First-principles data

## BaNiPaS3 (Cmcm)
r²SCAN results
size of the spin moment per protactinium atom with spin-orbit interaction included: 0.63 μ_B

## NiRhPt2 (P4/mmm)
r²SCAN results
size of the spin moment per nickel atom with spin-orbit interaction included: 0.97 μ_B
size of the spin moment per rhodium atom with spin-orbit interaction included: 0.85 μ_B
size of the spin moment per platinum atom with spin-orbit interaction included: 0.41 μ_B
spin contribution to the total magnetic moment with SOC: 2.53 μB per formula unit

## FeAuZn6 (P4/mmm)
r²SCAN results
size of the spin moment per iron atom with spin-orbit interaction included: 2.65 μ_B

## Cr2SnV3(PO4)6 (P1)
r2SCAN+U results
size of the spin moment per vanadium atom with spin-orbit interaction included: 1.49 μ_B
spin contribution to the total magnetic moment with SOC: 9.00 μB per formula unit